DFT results

compound  case  method  remark  result
Ir(CH2CHCH2)(CO)3(ads) → Ir(CH2CHCH2)(CO)2(ads) + CO(ads) on O-covered Ir(211), initial O coverage 7.7 atoms nm⁻²  supercell area of 1.82 nm²  harmonic transition-state theory on RPBE//rev-vdW-DF2  may be too fast, as any rise to the separated fragments isn't counted  log10(sr) at 300 °C, with sr the reactive sticking coefficient without blocking by the layer -16.7
HCHO* → CH2* + O* on Mo(110) precovered with 10.7 O/nm²  supercell area of 1.12 nm²  harmonic transition-state theory on r2SCAN+rVV10//rev-vdW-DF2  the same calculation in rev-vdW-DF2 missed its lab check on clean surfaces' barriers; the layer has a lower arrangement that the search missed; any barrier to entering the layer is left out  log10(sr) at 300 °C, with sr the reactive sticking coefficient without blocking by the layer 0.0
reaction chd* → cyclo[CH2CHCHCHCHCH]* + H* on Rh(111) precovered with 1.9 acac per nm²  1.57 nm² cell, acac: acetylacetonate, chd: 1,3-cyclohexadiene  harmonic transition-state theory on rev-vdW-DF2  this method missed its lab check on clean surfaces' barriers; any barrier to entering the layer is left out; may be too fast, as any rise to the separated fragments isn't counted  log10(sr) at 300 °C, with sr the reactive sticking coefficient without blocking by the layer 0.0
Ru(acac)3* → Ru(acac)2* + acac* on B-precovered Ru(10-15) (10.6 B/nm²)  1.69 nm² cell, acac: acetylacetonate  harmonic transition-state theory on optB88-vdW//rev-vdW-DF2  the same calculation in rev-vdW-DF2 missed its lab check on clean surfaces' barriers; the surface itself rearranges; the search may have missed a lower arrangement of the layer; DFT didn't follow the whole path; may be too fast, as any rise to the separated fragments isn't counted  base-10 logarithm of the reactive sticking coefficient at 300 °C 0.0
reaction Al(CH3)2Cl* → Al(CH3)2* + Cl* on Al-terminated RuAl(100) precovered with 2.5 acac per nm²  1.61 nm² cell, acac: acetylacetonate  harmonic transition-state theory on rev-vdW-DF2  this method missed its lab check on clean surfaces' barriers; the saddle has no imaginary mode on a rigid slab; any barrier to entering the layer is left out; may be too fast, as any rise to the separated fragments isn't counted  log10(sr) at 300 °C, with sr the reactive sticking coefficient without blocking by the layer -0.9